Simulation summary

Cu (space group Fm-3m), constant hydrostatic P = 8 GPa, tension ∥ [111], other σ_ij relaxed, σ and ε referenced to the state under P alone by r2SCAN (remark: past the first instability in r2SCAN) → distance between the Cu-Cu neighbours that the load stretches most (at 12.5% tensile strain) 2.684 Å, distance between the Cu-Cu neighbours that the load stretches most (at 15% tensile strain) 2.726 Å, distance between the Cu-Cu neighbours that the load stretches most (at 17.5% tensile strain) 2.767 Å, distance between the Cu-Cu neighbours that the load stretches most (at 20% tensile strain) 2.810 Å, distance between the Cu-Cu neighbours that the load stretches most (at 22.5% tensile strain) 2.853 Å, distance between the Cu-Cu neighbours that the load stretches most (at 25% tensile strain) 2.896 Å